First-principles data

## zinc-blende ZnS (F-43m)
PET-MAD (a learned potential that was trained on r²SCAN), at its own relaxed structure and not DFT's results
energy of formation: -1.00 eV per atom
experiment: formation enthalpy -1.05 eV/atom (zinc blende, 298 K)